{"formula": "Ru(0001) (clean surface)", "case": "reaction Hf(NEtMe)4 → C12H31HfN4* + H* (by C-H scission; Hf(NEtMe)4 = tetrakis(ethylmethylamido)hafnium) at a full inhibitor layer of acetylacetone (enol) (bound by Hacac → C5H7O2* + ½ H2; 2.5 per nm²), surface cell area 1.57 nm²", "xc": "r2SCAN+rVV10", "remark": "an unconfirmed saddle; the inhibitors move aside, over an unknown barrier", "Bader charge of the reacting Ru atom at the transition state [e]": 0.02, "Bader charge of the reacting C atom at the transition state [e]": 0.64, "Bader charge of the reacting H atom at the transition state [e]": -0.21}